DFT results

r2SCAN+rVV10 run on TiN(111) slab capped by a complete layer of NH in place of the next N plane, Ti atom (in Cl3Ti; bonded to 3 Cl, and to 3 N of the surface) of the adsorbed product of the step N-H* + TiCl4 → N-TiCl3* + HCl, θ = 1.08 nm⁻² (remark: an idealized termination; the product may have lower forms) finished: Ti-Cl bond length (min) = 2.31 Å, d_max(Ti–Cl) = 2.43 Å, shortest Ti–N_surf bond distance = 1.95 Å, d_max(Ti–N) to the surface = 2.21 Å, perpendicular height above the outermost heavy atom of the adsorbate-free substrate = 1.4 Å
transition-state theory on rev-vdW-DF2//r2SCAN+rVV10 run on bare Ru(0001), reaction SiMe3(NMe2) → C5H14NSi* + H* (by C-H scission; SiMe3(NMe2) = (dimethylamino)trimethylsilane), 1.01 nm² cell, gas at 10 Pa (remark: this method missed its lab check on sticking probabilities; assumes that the H is carried off) finished: log10 of the net turnover frequency in s⁻¹ at 150 °C, neglecting competing reactions = 4.4, log10 of the net turnover frequency in s⁻¹ at 250 °C, neglecting competing reactions = 4.3, log10 of the net turnover frequency in s⁻¹ at 350 °C, neglecting competing reactions = 4.1, log10 of the net turnover frequency in s⁻¹ at 450 °C, neglecting competing reactions = 3.4
HSE06 run on missing O atom near the interface of a SiO₂ film on Si(111), distance to interface 2 = 5.1 Å, in a-SiO₂, Si coordination number 2 (remark: one site in one model) finished: total spin moment in charge state 0 = 0.00 μB, closest Si–Si distance across the vacancy at charge 0 = 2.37 Å
LAK + Landauer transport run on Rh(111)–Ir(111) junction of two fcc metals, the lowest in energy of 3 small samples, listed from the bottom up, strained by up to 0.6%, close-packed rows parallel, with about 25% of the atoms exchanged at random between the two interfacial planes (remark: the same calculation in r2SCAN missed its lab check on sharp joins of pure metals; the mixing is imposed, and needn't be stable) finished: areal resistance = 0.0865 fΩ m², 1 − T̄ for electrons incident from the lower Rh (T̄ = mean transmission probability) = 22.0 %, 1 − T̄ for electrons incident from the upper Ir (T̄ = mean transmission probability) = 7.94 %, conductance per area from the Landauer formula = 1.731 ×10¹⁵ S/m²
HSE06-D3(BJ)//r2SCAN+rVV10 run on amorphous HfO₂ surface with an F coverage of 6.7 nm⁻², reaction Hf* + F* + Si(CH3)3(OCH3)(g) → Hf(OCH3)* + SiF(CH3)3(g) at a top Hf atom (originally bonded to 5 F and 1 O), lateral cell area of 1.19 nm² (remark: not checked against measurements; one patch of a glass that a learned potential made; the surface is metastable, as it has a lower form) finished: energy change on ligand uptake = -0.54 eV
DD-RSH-CAM run on cubic In₃AlAs₄ [P-43m, #215], substitutional germanium impurity at the arsenic site, alloy with ordered site occupancies (remark: not converged with the cell's size; this method missed its lab check on levels) finished: ZPL of the conduction-band-to-defect transition (initial charge state 0) = 0.95 eV, E_rel (e⁻ capture at q = 0) = 0.22 eV, average phonon energy for electron capture in charge state 0 = 22 meV, Huang–Rhys factor S (lower bound, electron capture, q = 0) = 9.9, classical energy barrier to non-radiative electron capture by the defect in charge state 0 = 0.62 eV, photoluminescence peak energy for radiative recombination of a conduction-band electron with the defect in charge state 0 = 0.73 eV
r2SCAN-D4//ωB97X-D3(BJ) run on gas-phase dissociative electron attachment e⁻ + BEt → B⁻ + C2H5 (remark: not checked against measurements) finished: thermochemical threshold Eth(0 K) = 2.91 eV
rev-vdW-DF2 run on elementary step C₂H₂_ad → 2 CH_ad on Rh(111) with a Zn precoverage of 15.9 × 10¹⁴ atoms/cm², simulation cell of 1.01 nm² in the surface plane (remark: not checked against measurements) finished: reaction energy with each species adsorbed separately = 2.02 eV
PBEsol ΔSCF on r2SCAN+rVV10 geometries run on unpassivated silicon (100) in the p(2×2) tilted-dimer structure, F atom (in F3Si; bonded to Si; one of 3 alike) of reacted SiF4 (split into F3Si (on Si) and F (on Si)), θ = 0.85 nm⁻² (remark: not checked against measurements; other products may be lower) finished: chemical shift ΔEb of the fluorine 1s binding energy relative to fluorine bonded to silicon in SiF₄ vapour = -2.88 eV
a collision-limit estimate on PBE0-D3(BJ) run on the gas-phase reaction ReCp(CO)2(thf) → ReCp(CO)2 + THF, thf: tetrahydrofuran (remark: not checked against measurements) finished: upper-bound log10 k(p→∞) at 200 °C, with k in s⁻¹ = 5.4, upper-bound log10 k(p→∞) at 300 °C, with k in s⁻¹ = 7.8, upper-bound log10 k(p→∞) at 400 °C, with k in s⁻¹ = 9.5
ωB97M-V/SMD//B3LYP-D4 with no outer waters run on reaction [In(H₂O)₆]³⁺ + C₅H₅N ⇌ [In(C₅H₅N)(H₂O)₅]³⁺ + H₂O in aqueous solution, ligand, in any protonation state: pyridine (remark: this method missed its lab check; the method's mean absolute error on like measurements is 8.1 log units) finished: base-10 logarithm of the binding constant K at 25 °C = 4.3, ΔG° of reaction at 25 °C = -24.4 kJ mol⁻¹
PBE0-D3(BJ)/SMD//B3LYP-D4 run on water attack on Si(GeH₃)F₂–H (molecular model of SiGe) with Si–H bond scission in the aqueous phase, 3 additional explicit water molecules, pure water, associative mechanism (remark: this method missed its lab check; the change with temperature is unreliable) finished: log10 of the per-bond transition state theory rate in s⁻¹ at 80 °C in pure H2O = 3.2, log10 of the per-bond transition state theory rate in s⁻¹ at 160 °C in pure H2O = 3.6
r2SCAN+rVV10 run on Zn (single atom) / free-standing pristine 1L 1H-MoS₂, adsorption site, 81-atom periodic sheet finished: absolute HOMO level on the vacuum scale, atom side = -5.80 eV, bottom empty electronic level, measured from the vacuum level on the side where the atom sits = -4.40 eV
PBEsol run on wurtzite GaN, (0001) film at +1% biaxial strain (remark: not checked against measurements) finished: unit-cell edge length a = 3.214 Å, lattice constant c = 5.161 Å
LDA run on Pca2_1 Hf₀.₅Zr₀.₅O₂:Sc with 6.25% Sc on the cation sublattice and 1.56% compensating plus 3.12% uncompensated V_O on the O sublattice, cell and ions relaxed to zero stress, single Hf₁₅Zr₁₅Sc₂O₆₁ SQS cell (remark: not checked against measurements) finished: bulk modulus K (VRH) = 218 GPa, Hill average of the shear modulus, μH = 103 GPa
r2SCAN-D4//ωB97X-D3(BJ) run on gaseous NFCl⁻, triplet, in loosely held pieces, anion of: chlorofluoronitrogen (remark: a ground state's spin is unsure) finished: Eel(S = 0) − Eel(S = 1) = 0.33 eV
HSE06 run on O vacancy near the amorphous HfO₂/amorphous In₃GaZn₂O₈ interface, depth 3.9 Å in a-In₃GaZn₂O₈ from interface 2, site with 4 In bonds, Fermi level at the a-In₃GaZn₂O₈ valence-band maximum, referenced to O₂ molecules (remark: one site in one model; the defect moves or rebonds away from this site; not converged with the cell's size; a lower structure may be missing; not checked against measurements) finished: formation energy (q = +2) = -2.29 eV
r2SCAN+rVV10 run on unsupported 10-cation-layer ZrO₂ (111) slab cleaved from the monoclinic P21/c phase, clean surface (remark: not checked against measurements) finished: layer-averaged bond length for cation layer 1 (layer 1 outermost, both faces averaged) = 2.116 Å, layer-averaged bond length for cation layer 2 (layer 1 outermost, both faces averaged) = 2.140 Å, layer-averaged bond length for cation layer 3 (layer 1 outermost, both faces averaged) = 2.142 Å, layer-averaged bond length for cation layer 4 (layer 1 outermost, both faces averaged) = 2.143 Å, layer-averaged bond length for cation layer 5 (layer 1 outermost, both faces averaged) = 2.143 Å
rev-vdW-DF2 run on reaction SiN(CH3)2* → N(CH3)2* + Si* on Si-terminated MnP-type RhSi(011) (axes b < a < c) (remark: this method missed its lab check) finished: activation energy from the adsorbed reactant = 0.11 eV
r2SCAN run on chlorine atom in place of aluminum at the Σ5 [001](210) symmetric tilt grain boundary in L12 Al₃Sc, Al substitutional site, 0.9 Å off the boundary plane, 1 solute/1.12 nm² (remark: not checked against measurements) finished: E_seg vs. substitutional solute in bulk Al₃Sc (E_seg < 0: segregation favored) = -1.41 eV
r2SCAN+rVV10 run on a-SiOC (9 at.% C, H-free, Si₄₂C₁₀O₆₄ supercell), reaction Si-O + HF → Si-F + H-O of one molecule with one Si-O bond, 3 typical bonds, averaged (remark: barely checked against measurements; the glass is a bond-switching model; probably about 0.2 eV too low, to judge by coupled cluster on molecules; at some sites the attacked bond doesn't fully break; at some sites a higher saddle may lie on the way) finished: ETS (vs. free gas + empty glass) = 0.82 eV, transition-state energy above the molecule's lowest state beside the bond = 1.27 eV
rev-vdW-DF2//r2SCAN+rVV10 run on amorphous Si₃N₄, surface groups: 4.3 NH₂/nm² + 4.3 NH/nm², MoO2Cl2 adsorbed on a full inhibitor layer of benzotriazole (bound by benzotriazole + NH2* → C6H4N3* + NH3; 3.4 per nm²), lateral cell area: 1.16 nm² (remark: not checked against measurements; one patch of a glass that a learned potential made; the slab has a lower form) finished: adsorption energy of the intact molecule, negative when bound = -0.58 eV
transition-state theory on RPBE with r2SCAN+rVV10's prefactor run on a single Ni adatom on Ir(111) (remark: the same calculation in r2SCAN+rVV10 missed its lab check on barriers; functionals disagree on its spin) finished: per-path rate constant for hopping in the lowest-barrier direction at 25 °C = 1.3e+09 s⁻¹, per-path rate constant for hopping in the lowest-barrier direction at 100 °C = 6.3e+09 s⁻¹, per-path rate constant for hopping in the lowest-barrier direction at 250 °C = 3.7e+10 s⁻¹, per-path rate constant for hopping in the lowest-barrier direction at 400 °C = 9.7e+10 s⁻¹
HSE06 run on O vacancy near the amorphous SiO₂/amorphous InGaZnO₄ interface, mixed Ga/In/Zn coordination (1/1/2), 3.3 Å inside a-InGaZnO₄ from interface 1 (remark: one site in one model; one charge is only metastable; the glass itself may hold the carrier; includes a wider rearrangement of the stack; not converged with the cell's size; a lower structure may be missing; this method missed its lab check) finished: trap energy ET − EV for the +2/+1 transition, with respect to the a-InGaZnO₄ valence band = 3.10 eV, thermodynamic transition level (+2/+1), energy below the conduction band minimum of amorphous InGaZnO₄ = -0.47 eV, trap energy ET − EV for the +2/+1 transition, with respect to the a-SiO₂ valence band = 3.47 eV, thermodynamic transition level (+2/+1), energy below the conduction band minimum of amorphous SiO₂ = 4.01 eV, trap energy ET − EV for the +2/0 transition, with respect to the a-InGaZnO₄ valence band = 2.88 eV, thermodynamic transition level (+2/0), energy below the conduction band minimum of amorphous InGaZnO₄ = -0.26 eV